Computed values

We ran HSEsol on KAuSe2 [P4/mbm] and found that its magnetic moment is 0.00 μB/atom.
We ran GW (G0W0@r2SCAN) on wurtzite BeTe (start: r²SCAN) and found that its computed band gap is 3.43 eV. Measurements on BeTe (F-43m) find a band gap of 2.8 eV (indirect).
We ran r²SCAN on orthorhombic CoGa2Mg [Pnma] and found that its formation energy is -0.22 eV/atom.
We ran r2SCAN+rVV10 on orthorhombic ordered Rb0.5K2.5OCl [Amm2] and found that its density is 2.38 g/cm³, its energy above competing phases is 38 meV/atom and its cohesive energy is 2.98 eV/atom.
We ran r²SCAN on rhombohedral Gd2IrPt3 [R-3m] and found that its magnetic moment is 2.42 μB/atom.
We ran HSE06 on rhombohedral AuC2CsN2 [R-3m] and found that its computed least direct gap is 3.97 eV.
We ran PBE on rhombohedral AgSbTe2 [R-3m] and found that its magnetic moment is 0.00 μB/atom.
When monoclinic CrMn2S6Ti [C2] is calculated with r²SCAN, the magnetic moment is 0.00 μB/atom.
We ran r2SCAN+rVV10 on monoclinic BClHo4O7 [P21/c] (remark: 4f moments left out) and found that its magnetic moment is 0.00 μB/atom.
We ran r²SCAN on hexagonal AlGaGd [P63/mmc] and found that its magnetic moment is 0.00 μB/atom.
When triclinic BiO4Tl5 [P1] (no spin) is calculated with r²SCAN, the density is 8.86 g/cm³ and the cohesive energy is 3.18 eV/atom.
We ran r²SCAN on trigonal NNb2Ti6 [P-3m1] and found that its volume is 16.1 Å³/atom.
When Heusler Fe2MnAl [Fm-3m] is calculated with PBE, the computed least direct gap is 0.12 eV.
We ran r²SCAN on triclinic CuMgMn3O12Ti3 [P1] (remark: the magnetic order is undecided) and found that its largest atomic moment is 3.87 μB, its magnetisation is 0.00 T and its lead of parallel spins over the best other order is -24 meV per magnetic atom.
When tetragonal LiScTe2 [I-42d] is calculated with r2SCAN+rVV10, the formation energy is -1.17 eV/atom.
We ran r2SCAN+rVV10 on orthorhombic CuKS4Sc2 [Cmcm] and found that its magnetic moment is 0.00 μB/atom.
We ran r²SCAN on orthorhombic Ba2HgO3 [Pnma] and found that its formation energy is -1.99 eV/atom.
We ran HSE06 on InAlF6 [P21/c] and found that its computed band gap is 7.77 eV.
We ran r²SCAN on rhombohedral CrFeLiO6Os [R3] and found that its magnetic moment is 0.50 μB/atom.
When monoclinic AgAl2LiS4 [Pc] is calculated with LAK, the computed excess of the least direct gap over the band gap in LAK is 0.20 eV.
We ran r²SCAN on TiNiPd2 [P4/mmm] and found that its bulk modulus is 202 GPa.
We ran the Bethe-Salpeter equation (on r2SCAN's bands, from HSE06's gap) on Cs3SbS4 [Cmc21] (gap: HSE06) and found that its photon energy of the first bright exciton (counted from HSE06's gap) is 2.53 eV.
When Na3MnThCl9 [C2/m] is calculated with r2SCAN+U+rVV10 (remark: the magnetic order is undecided), the magnetic moment is 0.36 μB/atom.
We ran r²SCAN on Rb2CrHfO4 [P2/m] and found that its formation energy is -2.40 eV/atom.